| formula | space group | theory | remark | enthalpy of mixing ΔH_mix from the Cmc21 end members Ti2N2O and Ti2N2S [meV atom⁻¹] |
|---|---|---|---|---|
| Ti4N4SO | Cm | GGA-PBEsol | doubtful: the cell and its end members may not have kept one structure | 3.342 |